Compound & Space group & System & measured & Theory & Remark & Calculated E_gap [eV] \\
\hline
Cd5S4Te & I-4m2 & (100) surface, 6.3 Å film & CdS0.8Te0.2 (alloy, wurtzite, P63mc): optical gap 2.0 eV (film, direct allowed transition, optical transmission) & HSE12 & - & 2.22 \\
VWPd4(101) & #123 & 10.6 Å slab & - & HSE06 & - & 0.00 \\
RuAg6Pd2 & #71 & - & - & PBEsol+DMFT & - & 0.00 \\
MoWGe2Si2 & #38 & - & - & HSE06 & - & 0.00 \\
NaTl2AlF6 & #225 & - & - & r2SCAN & - & 4.91 \\
MgAu2Bi & P4/mmm & (110) surface, 12.1 Å film & - & r2SCAN & - & 0.00 \\
LaRh2Zn5 & Immm & - & - & HSE06 & - & 0.00 \\
VSn2S2Se4 & #8 & sheet, layer number N = 1 & - & HSE06+D3(BJ) & doubtful & 0.49 \\